When CsRbSrS2O8 [R3m] is calculated with r²SCAN+D3(BJ) (remark: without LO-TO splitting), the highest Γ-point phonon frequency is 1163 1/cm.
We ran PET-OMat-S (machine-learned potential) on ordered AgGaSe1.5Te0.5 [C2] (remark: without LO-TO splitting) and found that its highest Γ-point phonon frequency is 217 1/cm.
We ran PET-OMAD-S (machine-learned potential) on Ba4Zn [I4/m] (remark: without LO-TO splitting) and found that its highest Γ-point phonon frequency is 99 1/cm.
We ran DFT (PBEsol) on Ti3Mo2 [I4/mmm] (remark: without LO-TO splitting) and found that its highest Γ-point phonon frequency is 277 1/cm.
When SrMg2Bi2 [I4/mmm] (under biaxial strain of +2% in the (001) plane) is calculated with PBEsol+D3 (remark: without LO-TO splitting), the highest Γ-point phonon frequency is 257 1/cm.
We ran PET-OMAD-S (machine-learned potential) on CuIn4AlTe8 [P-42m] (remark: without LO-TO splitting) and found that its highest Γ-point phonon frequency is 311 1/cm.
When ZrB [Cmcm] is calculated with r2SCAN meta-GGA (remark: without LO-TO splitting), the highest Γ-point phonon frequency is 610 1/cm.
When ScAuC2 [Amm2] is calculated with SevenNet-l3i5 (machine-learned potential) (remark: doubtful: it relaxed to a cell whose proportions differ from the given one's by over 8%; without LO-TO splitting), the highest Γ-point phonon frequency is 1645 1/cm.
When RbHgGaF6 [P312] is calculated with N12 (remark: without LO-TO splitting), the highest Γ-point phonon frequency is 500 1/cm.
When YScV2O8 [I-4] (+0.75% biaxial strain in the (001) plane) is calculated with DFT (PBEsol) (remark: without LO-TO splitting), the highest Γ-point phonon frequency is 820 1/cm.
We ran MACE-MPA-0 (machine-learned potential) on ordered Sc0.2In0.8N [I-4m2] (remark: without LO-TO splitting) and found that its highest Γ-point phonon frequency is 587 1/cm.
When ZrTi2O6 [Cm] (at 10 gigapascals) is calculated with r²SCAN+D3(BJ) (remark: without LO-TO splitting), the highest Γ-point phonon frequency is 853 1/cm.
When InGa6P7 [R3m] (at 4 gigapascals) is calculated with DFT (PBEsol) (remark: without LO-TO splitting), the highest Γ-point phonon frequency is 406 1/cm.
When Au2AgZn [Pm] is calculated with r2SCAN meta-GGA (remark: without LO-TO splitting), the highest Γ-point phonon frequency is 184 1/cm.
We ran HSE06 hybrid DFT on PdNiCu4 [P4/mmm] (remark: without LO-TO splitting) and found that its highest Γ-point phonon frequency is 255 1/cm.
When W2Ir3Zn [P4/mmm] is calculated with PET-OMat-S (machine-learned potential) (remark: without LO-TO splitting), the highest Γ-point phonon frequency is 213 1/cm.